Computed values

Within transition-state theory on r²SCAN+rVV10 (no better than guessing on published processes), the initial uptake of (cyclopentadienyl)trimethoxohafnium with no inhibitor on Ru(0001) (clean) vs. a-HfO₂ (6.7 OH nm⁻²) (partial pressure of the precursor: 10 Pa) (remark: this method missed its lab check on sticking probabilities; first steps on ideal surfaces, not a film's selectivity; one patch of a glass that a learned potential made; this approach missed its lab check on selectivity; uptake on HfO2 may be too high; uptake on Ru(0001) may be too high) is found to have a log10 of the ratio of the uptake rate on Ru(0001) to that on HfO₂ at 150 °C of 0.0, a log10 of the ratio of the uptake rate on Ru(0001) to that on HfO₂ at 250 °C of 0.0 and a log10 of the ratio of the uptake rate on Ru(0001) to that on HfO₂ at 350 °C of 0.0.